DFT results

CoNiAl in F-43m / r2SCAN / formation energy 0.06 eV/atom
HfWN₂ in P6̄m2 / optB88-vdW / volume per atom 10.9 Å^3/atom
Cr2WMoN4 in P3m1, -1% biaxial strain in the (0001) plane / PBE / volume per atom 9.1 Å^3/atom
CuTlO₂ in P6₃/mmc / PBE / ρ_calc 7.729 g/cm^3 / mean nearest-neighbour (NN) spacing 1.952 angstrom / lattice parameter a 3.550 angstrom / c lattice constant 11.81 angstrom / Tl-site bond length averaged over the 6 nearest neighbours 2.340 angstrom